DFT results

trigonal SnPAsO<sub>6</sub> (space group P312) by SOGGA → harmonic mean of the directional hole effective masses 0.542 m₀, arithmetic mean of the Voigt and Reuss shear moduli 62.98 GPa, Young's modulus (Voigt–Reuss–Hill average) 164.3 GPa, single-crystal elastic constant C11 310.9 GPa, single-crystal elastic constant C12 124.2 GPa
rhombohedral Pb<sub>3</sub>Sn<sub>2</sub>S<sub>2</sub>Se<sub>3</sub> (space group R3m), biaxially strained by -0.5% in the (11-20) plane by DFT-PBEsol → E(ε) − E(0) 0.445 meV/atom, average in-plane stress (tensile positive) -0.540 GPa